Calculated properties

| Formula | System | Method | Remark | Energy change on filling the oxygen vacancy from ½Cl₂ (charge 0 before and +1 after, Fermi level at the conduction band edge, negative if favourable) [eV] | Energy change on filling the oxygen vacancy from ½Cl₂ (charge +2 before and +1 after, Fermi level at the conduction band edge, negative if favourable) [eV] |
|---|---|---|---|---|---|
| Cl on O's site in amorphous InGaZnO4 of low density (5.24 g/cm³) | at an O site originally bonded to Ga at 1.82 Å, In at 2.15 Å, In at 2.19 Å | HISS | a learned potential made the glass; not checked against measurements; one site in one model | -2.56 | -3.93 |